First-principles data

- Sr₂Ag₄Ga₂SnSi [#5]: optPBE-vdW cell volume per atom 23.3 A^3/atom